Computed values

Task: estimate the r2SCAN result for orthorhombic LaTaN2O (Fmmm, orthorhombic) (started as C2/m).
Answer: median optical transition energy 4.580 eV and energy per atom referenced to the Fmmm structure 0.000 meV atom⁻¹

Task: estimate the PBEsol result for hexagonal WSi2 (+2% uniaxial strain along [0001], other dimensions held).
Answer: median optical transition energy 3.038 eV, elastic strain energy 6.783 meV atom⁻¹ and uniaxial normal stress (compression negative) 7.986 GPa

Q: What does G0W0+BSE give for monoclinic Al2SeSCl2 (Pm, monoclinic) (+2.4% uniaxial strain along [010])?
A: The median optical transition energy is 8.647 eV.

Q: What does PBEsol give for Zn2Pb2SSe2Te (Amm2)?
A: The median optical transition energy is 3.329 eV.

Q: What does r2SCAN give for tetragonal Ba2CuInO3S (P4/nmm, tetragonal) (+3% shear strain between [110] and [001])?
A: The median optical transition energy is 6.786 eV and the shear stress is 1.355 GPa.

Q: What does r2SCAN give for monoclinic BaCaAl4O8 (Pm, monoclinic) (-0.75% biaxial strain in the (100) plane)?
A: The median optical transition energy is 12.44 eV, the elastic strain energy is 1.281 meV atom⁻¹ and the direction-averaged in-plane stress σip (positive for tension) is -2.142 GPa.

Q: What does mTASK give for β-MoSi2 (P6222) (-1.5% uniaxial strain along [11-20], other dimensions held)?
A: The median optical transition energy is 4.040 eV.

Q: What does r2SCAN+D3(BJ) give for Ga3AlSe3S (P3m1)?
A: The median optical transition energy is 5.495 eV.

Q: What does r2SCAN give for 4H-ZnS (-0.5% biaxial strain in the (11-20) plane)?
A: The median optical transition energy is 6.866 eV, the elastic strain energy is 0.482 meV atom⁻¹ and the direction-averaged in-plane stress σip (positive for tension) is -0.695 GPa.

Q: What does r2SCAN+D3(BJ) give for 4H-SnS2 (-1% uniaxial strain along [11-20])?
A: The median optical transition energy is 5.895 eV, the elastic strain energy is 0.961 meV atom⁻¹ and the uniaxial normal stress (compression negative) is -1.304 GPa.

Task: estimate the TM result for tetragonal Ca2ZrTiO6 (P4/mmm, tetragonal).
Answer: median optical transition energy 6.503 eV

Q: What does G0W0+BSE give for trigonal Na3LaAs2 (P-3m1, trigonal)?
A: The median optical transition energy is 3.251 eV.